amorphous In-Ga-Zn-O (In:Ga:Zn = 2:2:1), Ga atom (bonded to 4 O at 1.79 to 1.88 Å), quenched sample no. 4, free of defects by HSE06 on r²SCAN geometries (remark: such values missed their lab check; a learned potential made the glass; the sign means little, as η is near 1) → quadrupole coupling C_Q of ⁷¹Ga -17.3 MHz
amorphous Ga-Zn oxide (Ga:Zn = 1:1), Ga atom (bonded to 4 O at 1.80 to 1.90 Å), defect-free, quenched sample 2 by HSE06 on r²SCAN geometries (remark: such values missed their lab check; a learned potential made the glass) → quadrupole coupling C_Q of ⁷¹Ga 15.2 MHz
amorphous In-Ga-Zn oxide (In:Ga:Zn = 2:1:1), Ga atom (bonded to 4 O at 1.82 to 1.89 Å), defect-free, quenched sample 3 by LAK on r²SCAN geometries (remark: such values missed their lab check; a learned potential made the glass) → quadrupole coupling C_Q of ⁷¹Ga 8.2 MHz
amorphous In-Ga-Zn oxide (In:Ga:Zn = 1:3:6), Ga atom (bonded to 4 O; 2.64 Å from the defect) at interstitial H (charge -1; as H on metal; nearest metals Ga at 1.7 Å, Zn at 1.8 Å, Ga at 2.2 Å, Ga at 2.6 Å and In at 3.5 Å) by LAK on r²SCAN geometries (remark: such values missed their lab check; a learned potential made the glass; usually not the lowest form at this charge) → quadrupole coupling C_Q of ⁷¹Ga 16.2 MHz